First-principles data

formula, symmetry, functional, volume [Å³ per atom]
Be2Hg2Se3S, Pm, optPBE-vdW, 22.6